Computed values

## MnFe2Zn4 (space group R-3m)
LDA results
density of states within about 0.2 eV of the Fermi level: 0.917 states/eV per atom
spin polarisation near the Fermi level: -37.57 %
largest spin moment on one atom: 2.360 μB

## MgCu$_2$SiS$_4$ (space group I-42m), +2.25% biaxial strain in the (001) plane
r2SCAN results
lattice constant a: 5.513 Å
lattice constant c: 9.927 Å
density: 3.387 g/cm³
mean distance to the nearest neighbour: 2.233 Å
shortest distance from Cu to its first shell of neighbours: 2.312 Å
longest distance from Cu to its first shell of neighbours: 2.312 Å
experimental value: unstrained MgCu2SiS4 (phase not stated): density = 3.392 g/cm³ (X-ray density, orthorhombic)

## MgScCuAg$_3$ intermetallic (space group R3m)
HSE06 results
volume: 18.4 Å³/atom

## niobium boride (Nb$_3$B$_2$) (space group P4/mbm), on the lattice of V3B2
SOGGA results
density of states within about 0.2 eV of the Fermi level: 0.228 states/eV per atom

## potassium lithium cadmium oxide (KLiCdO$_2$) (space group P3m1)
MS-PBEl results
hole mass (harmonic mean over directions): 1.052 m_e

## W2Mo3 (space group Fmmm)
GAM results
density of states within about 0.4 eV of the Fermi level: 0.525 states/eV per atom

## lanthanum copper tin sulfide (LaCuSnS$_3$) (space group P2$_1$/m)
PBEsol results
calculated smallest direct gap: 1.525 eV

## Ba4Ge3O10 (space group I4/mmm), +0.75% uniaxial strain along [110]
rigid-ion Morse (force field) results
energy relative to the unstrained cell: 0.508 meV/atom
uniaxial stress, positive in tension: 1.631 GPa